Computed values

Experiment gives Fe0.75Rh0.25 (alloy) a saturation moment per atom of 2.39 μB (0 K). Fe<sub>3</sub>Rh (P4/mmm) was studied in r²SCAN, where its maximum local moment m<sub>max</sub> equals 3.13 μB, its spontaneous magnetization equals 2.22 T, its absolute spin polarisation at the Fermi level equals 35 % and its FM stabilisation energy against the most favourable competing order equals 153 meV per magnetic atom. Within r2SCAN+U, ClF<sub>2</sub>Fe (P4/mmm) is found to have a density ρ of 3.05 g/cm³.